Simulation summary

| crystal | space group | case | functional | remark | energy of substitution [eV] |
|---|---|---|---|---|---|
| Ga4Al2N5P | Cm | C_P, 1 out of 6 | PBEsol | doubtful | -0.06 |
| Ge2BiInTe5 | P3m1 | Pb substituting for In, 1 in 4 | HSE06 | doubtful: it includes the strain energy of another functional's geometry | -0.03 |
| LaAg9Zn3 | P-1 | Cd_Ag (10-fold site), 1 out of 18 | PET-MAD-S 1.6 (machine-learned potential) | - | -0.07 |
| paramontroseite VO2 | - | Ca_V, 1 out of 8 | PBEsol | - | -0.69 |